With r2SCAN, we obtain for MoSbF6 (space group P-3) (remark: not the ground state; doubtful: it includes the strain energy of another functional's geometry) an energy relative to the ordered R-3 structure of 3.318 meV atom⁻¹.
Calculations on cadmium hafnium oxide (CdHfO3) (space group R3c) (R3 ordering, 100% unlike pairs) with RPA@r²SCAN yield an energy relative to the ordered R-3 structure of -13.04 meV atom⁻¹.